Calculated properties

According to r²SCAN, Hf3Al on amorphous Al2O3 (remark: a learned potential made the glass) has a separated-electrode WF of 3.61 eV and a W_sep (unrelaxed) of 3.04 J/m^2. At the r²SCAN level, a-HfO2 covered by GaW (remark: a learned potential made the glass) shows a separated-electrode WF of 4.51 eV and a W_sep (unrelaxed) of 0.867 J/m^2. At the r²SCAN level, a-ZrO2 covered by Au3Tc (remark: a learned potential made the glass) shows a separated-electrode WF of 4.94 eV and a W_sep (unrelaxed) of 0.683 J/m^2. At the r²SCAN level, a-HfO2 covered by La3Mg (remark: a learned potential made the glass) shows a separated-electrode WF of 2.73 eV. At the r²SCAN level, a-ZrO2 covered by Lu3Ti (remark: a learned potential made the glass) shows a separated-electrode WF of 3.19 eV and a W_sep (unrelaxed) of 4.86 J/m^2. According to r²SCAN, a-HfO2 covered by Ga3Zr (remark: a learned potential made the glass) has a separated-electrode WF of 4.06 eV and a W_sep (unrelaxed) of 1.11 J/m^2. According to r²SCAN, a-Al2O3 covered by Tl (remark: a learned potential made the glass) has a separated-electrode WF of 3.44 eV and a W_sep (unrelaxed) of 0.296 J/m^2. According to r²SCAN, a-Al2O3 covered by Ir3Zr (remark: a learned potential made the glass) has a separated-electrode WF of 3.94 eV and a W_sep (unrelaxed) of 2.35 J/m^2. According to r²SCAN, a-HfO2 covered by Ta3Sc (remark: a learned potential made the glass) has a separated-electrode WF of 3.21 eV and a W_sep (unrelaxed) of 3.69 J/m^2. According to r²SCAN, a-ZrO2 covered by Ta3Nb (remark: a learned potential made the glass) has a separated-electrode WF of 3.97 eV and a W_sep (unrelaxed) of 3.55 J/m^2. At the r²SCAN level, a-HfO2 covered by Au3Ru (remark: a learned potential made the glass) shows a separated-electrode WF of 5.02 eV and a W_sep (unrelaxed) of 0.552 J/m^2. At the r²SCAN level, a-HfSiO4 covered by PtRe (remark: a learned potential made the glass) shows a separated-electrode WF of 4.92 eV and a W_sep (unrelaxed) of 0.851 J/m^2.